Simulation summary

With r2SCAN+U, we obtain for B2 O6 U1 in C2/c, no. 15 a crystallographic density Dx of 5.01 g cm⁻³ and a decomposition energy (negative if stable) of -44 meV/atom. When it is measured, the density is 5.1 g/cm³ (calculated from X-ray cell, X-ray diffraction).
Calculations on Cd1 Mn1 Se2 in P3m1, no. 156 with r2SCAN yield a crystallographic density Dx of 5.01 g cm⁻³, a decomposition energy (negative if stable) of 12 meV/atom and an atomisation energy per atom of 3.18 eV per atom.
With r2SCAN+U, we obtain for Co1 O2 Rb1 in Pbca, no. 61 a crystallographic density Dx of 4.50 g cm⁻³ and a decomposition energy (negative if stable) of -5 meV/atom. In experiments on it, the density is 4.46 g/cm³ (orthorhombic, powder, directly measured, not X-ray density).
Calculations on Mn2 P2 Pa1 in I4/mmm, no. 139 with r2SCAN yield a crystallographic density Dx of 8.79 g cm⁻³, an atomisation energy per atom of 4.76 eV per atom and an electronic density of states at the Fermi level N(EF) of 0.598 per eV per atom.
Calculations on LiV2O4 in Cm with r2SCAN yield a crystallographic density Dx of 4.00 g cm⁻³ and an atomisation energy per atom of 5.74 eV per atom.
Calculations on double perovskite Ba₂YbNbO₆ with r2SCAN yield a crystallographic density Dx of 7.13 g cm⁻³, a decomposition energy (negative if stable) of -76 meV/atom and an atomisation energy per atom of 6.26 eV per atom.
With r2SCAN, we obtain for ThCr2Si2-type TlCo₂S₂ a crystallographic density Dx of 6.81 g cm⁻³, an atomisation energy per atom of 3.87 eV per atom and an electronic density of states at the Fermi level N(EF) of 0.39 per eV per atom.
With r2SCAN+rVV10, we obtain for FeNi2Pt in P42/mmc a crystallographic density Dx of 12.63 g cm⁻³, a decomposition energy (negative if stable) of 6 meV/atom, an atomisation energy per atom of 5.45 eV per atom and an electronic density of states at the Fermi level N(EF) of 0.56 per eV per atom.
With r2SCAN, we obtain for BaCoO2 in Imma a crystallographic density Dx of 5.83 g cm⁻³, an atomisation energy per atom of 4.98 eV per atom and an electronic density of states at the Fermi level N(EF) of 0.255 per eV per atom.
With r2SCAN, we obtain for CuHf2N2 in I4/mmm (no spin) a crystallographic density Dx of 12.40 g cm⁻³, an atomisation energy per atom of 6.61 eV per atom and an electronic density of states at the Fermi level N(EF) of 0.228 per eV per atom.
With r2SCAN, we obtain for Bi2 Hg1 Na4 O8 in P2/m, no. 10 a crystallographic density Dx of 6.25 g cm⁻³ and an atomisation energy per atom of 3.39 eV per atom.
With PBE, we obtain for Ga1 Nb3 Ti4 in R3̄m, no. 166 a crystallographic density Dx of 6.56 g cm⁻³, an atomisation energy per atom of 5.67 eV per atom and an electronic density of states at the Fermi level N(EF) of 1.52 per eV per atom.
With r2SCAN+U, we obtain for Cs2FeO(PO4) in Ama2 a crystallographic density Dx of 3.91 g cm⁻³ and a decomposition energy (negative if stable) of 5 meV/atom.
Calculations on K1 Nb1 S3 in Cmcm, no. 63 with r2SCAN+rVV10 yield a crystallographic density Dx of 2.90 g cm⁻³, a decomposition energy (negative if stable) of 39 meV/atom and an atomisation energy per atom of 4.64 eV per atom.
Calculations on Bi2 Ga1 O6 in P4₂/mnm, no. 136 with r2SCAN yield a crystallographic density Dx of 8.33 g cm⁻³, a decomposition energy (negative if stable) of 95 meV/atom, an atomisation energy per atom of 3.94 eV per atom and an electronic density of states at the Fermi level N(EF) of 0.27 per eV per atom.
Calculations on C2 Cl1 F3 N2 S2 in P1̄, no. 2 with r2SCAN+D4 yield a crystallographic density Dx of 2.11 g cm⁻³ and a decomposition energy (negative if stable) of 210 meV/atom.
Calculations on Dy4 Mg1 Sb5 in I4/m, no. 87 with r2SCAN yield a crystallographic density Dx of 7.28 g cm⁻³, a decomposition energy (negative if stable) of 87 meV/atom and an electronic density of states at the Fermi level N(EF) of 0.33 per eV per atom.
Calculations on NaCuCo2O4 in P63/mmc with r2SCAN yield a crystallographic density Dx of 5.84 g cm⁻³, a decomposition energy (negative if stable) of 1 meV/atom and an atomisation energy per atom of 4.57 eV per atom.
Calculations on Al1 Rh2 Sc1 in R3̄m, no. 166 with r2SCAN yield a crystallographic density Dx of 7.77 g cm⁻³, a decomposition energy (negative if stable) of 48 meV/atom, an atomisation energy per atom of 5.74 eV per atom and an electronic density of states at the Fermi level N(EF) of 0.23 per eV per atom.
With r2SCAN, we obtain for Al2 Cu10 Li5 Si3 in I4/mmm, no. 139 a crystallographic density Dx of 5.64 g cm⁻³, a decomposition energy (negative if stable) of 23 meV/atom, an atomisation energy per atom of 3.62 eV per atom and an electronic density of states at the Fermi level N(EF) of 0.22 per eV per atom.
With r2SCAN, we obtain for ordered K₀.₈₇₅Na₀.₁₂₅Si in Pa3̄, no. 205 a crystallographic density Dx of 1.71 g cm⁻³, a decomposition energy (negative if stable) of 1 meV/atom and an atomisation energy per atom of 2.91 eV per atom.
With r2SCAN, we obtain for C4 N3 Na1 in P1̄, no. 2 a crystallographic density Dx of 1.51 g cm⁻³, a decomposition energy (negative if stable) of 304 meV/atom and an atomisation energy per atom of 5.62 eV per atom.
With r2SCAN, we obtain for TaMnCo2B6 in Amm2 a crystallographic density Dx of 8.40 g cm⁻³, an atomisation energy per atom of 6.18 eV per atom and an electronic density of states at the Fermi level N(EF) of 0.24 per eV per atom.
With r2SCAN+U, we obtain for Ni7 O8 in P4₃32, no. 212 a crystallographic density Dx of 6.29 g cm⁻³, a decomposition energy (negative if stable) of 59 meV/atom and an electronic density of states at the Fermi level N(EF) of 0.38 per eV per atom.